{"compound": "4H-SiC", "space_group": "P63mc, No. 186", "system": "cobalt-for-silicon substitution (Co(Si)), 4H polytype, charge 0, spin 1/2, on the hexagonal site of Si, about Cs symmetry, nucleus: Si with 4 C at 1.88 to 1.90 Å, 3.06 Å from the atom with the most spin, mean of 4 alike", "method": "HSE06", "remark": "may be spin-contaminated", "N↑ − N↓ in the atom's Voronoi cell [electrons]": 0.000, "s-orbital spin population in the atom's PAW sphere [electrons]": 0.001, "d-projected spin magnetization within the atom's PAW sphere [electrons]": -0.003}
{"compound": "diamond cubic Si", "space_group": "Fd-3m, No. 227", "system": "iron-zinc pair (Fe(i)–Zn(Si)), charge -1, spin 3/2, about C3v symmetry, nucleus: Si with 4 Si at 2.35 to 2.39 Å and 1 Fe at 2.80 Å, 2.8 Å from the atom with the most spin, mean of 3 alike", "method": "HSE06", "N↑ − N↓ in the atom's Voronoi cell [electrons]": -0.023, "s-orbital spin population in the atom's PAW sphere [electrons]": 0.002, "p-projected spin magnetization within the atom's PAW sphere [electrons]": -0.011, "d-projected spin magnetization within the atom's PAW sphere [electrons]": 0.002}
{"compound": "monoclinic HfO2", "system": "vacancy-silicon pair (V(O)–Si(Hf)), charge +1, spin 1/2, on the O site with 3 Hf at a mean 2.08 Å, about C1 symmetry, nucleus: Si with 4 O at 1.67 to 1.72 Å, part of the defect, 3.33 Å from the atom with the most spin", "method": "DD-PBE0 on HSE06 geometries", "remark": "this charge is never the stable one", "N↑ − N↓ in the atom's Voronoi cell [electrons]": 0.013}
{"compound": "beta-Si3N4", "system": "zinc-for-silicon substitution (Zn(Si)), charge 0, spin 1, about Cs symmetry, nucleus: Si with 4 N at 1.72 to 1.73 Å, 4.1 Å from the atom with the most spin, mean of 2 alike", "method": "PBEsol on HSE06 geometries", "N↑ − N↓ in the atom's Voronoi cell [electrons]": 0.000}